Calculated properties

[DFT-r2SCAN] ZrPt7Ge2 (space group #139): real permittivity ε′ at 633 nm = 16, imaginary dielectric function ε2(633 nm) = 34